Calculated properties

Compound & Symmetry & System & Theory & Result \\
\hline
cooperite (PtS) & - & (100)-plane biaxial strain: +1.5% & rev-vdW-DF2 & frequency of the lowest Γ-point optical mode (negative values denote imaginary frequencies) 101.2 cm-1 \\
orthorhombic Mn2WO6 & Cmce & - & PBE+U & unit cell dimension a 5.435 Å; lattice parameter b 15.35 Å; length of lattice vector c 4.978 Å \\
orthorhombic Mn3CoNi4 & Cmmm & (001) biaxial strain, ε∥ = +1.6%, ε⊥ = 0 & PBE & largest atomic spin magnetic moment 3.466 μ_B; mean in-plane stress σ∥ (positive = tensile) 5.664 GPa \\
BiSbSe3 & R3m & at 8 GPa & LDA & density of states within about 0.2 eV of the Fermi energy 0.227 states/eV per atom \\